Calculated properties

With ωB97M-V//r2SCAN+rVV10, we obtain for the reaction GeH4(g) + H* → GeH3* + H2(g) (exchange with a surface group; the molecule's Ge atom gives one of its own H atoms to the leaving group, and takes the surface's) at a surface Si atom on H-passivated Si(001)-(2×1) with −1.5% biaxial in-plane strain (periodic surface cell, 2.29 nm²) (remark: not checked against measurements) a precursor-state adsorption energy before reaction (negative = bound) of -0.25 eV, a reaction energy with both reactants and products at infinite separation of -0.25 eV, a ΔE$_{rxn}$ from the separated reactants to the adsorbed products, prior to desorption of -0.29 eV and an E$_{des}$ of the gaseous product of 0.03 eV.